Computed values

Crystal	Symmetry	Case	Method	Remark	Result
monoclinic zirconia	P21/c, no. 14	point defect Ti(Zr), charge -1, spin 1/2, about C1 symmetry, nucleus: Zr with 7 O at 2.06 to 2.29 Å, 3.43 Å from the atom with the most spin	HSE06 hybrid DFT	not checked against measurements	quadrupole interaction constant eQV_zz/h for zirconium-91 -20.5 MHz; electric field gradient asymmetry parameter 0.34
HfZrO4	Pc	Sr on Hf's site next to interstitial H, polar orthorhombic phase, Hf and Zr in alternate (001) planes, charge 0, spin 1/2, about C1 symmetry, nucleus: Zr with 7 O at 2.02 to 2.31 Å, 2.1 Å from the atom with the most spin	r²SCAN on HSE06 geometries	this charge is never the stable one	quadrupole interaction constant eQV_zz/h for zirconium-91 -19.9 MHz; integrated spin magnetization in the atom's Voronoi volume -0.012 electrons